Q: What does WC give for a substitutional palladium dopant in cubic Ag (No. 225) (1 of 27 replaced) (remark: doubtful: it includes the strain energy of another functional's geometry)?
A: The substitution energy E$_{sub}$ is -0.1 eV.

Q: What does vdW-DF-C09 give for molybdenum incorporated on the titanium sublattice in Ti$_2$CGe MAX phase (1 of 16 replaced) (remark: doubtful: it includes the strain energy of another functional's geometry)?
A: The substitution energy E$_{sub}$ is 1.3 eV.

Q: What does PET-OMAD-S (machine-learned potential) give for strontium incorporated on the calcium sublattice in tetragonal CaPd$_2$Ge$_2$ (No. 139) (1 of 5 replaced)?
A: The substitution energy E$_{sub}$ is 0.1 eV.

Task: estimate the r²SCAN result for oxygen incorporated on the chlorine sublattice in cubic Ca$_3$AsCl$_3$ (No. 221) (1 of 12 replaced).
Answer: substitution energy E$_{sub}$ 1.3 eV